Computed values

| Compound | Case | Theory | Remark | Adsorption energy before reaction (negative if bound) [eV] | Reaction energy (from the separated reactants to the product, at the best site found) [eV] |
|---|---|---|---|---|---|
| uncovered monoclinic HfO2(-111) | reaction Zr(NMe2)4 → Zr(NMe2)3* + NMe2* (dissociative adsorption), 1.31 nm² cell | RPBE//r²SCAN+rVV10 | not checked against measurements | -0.06 | -0.49 |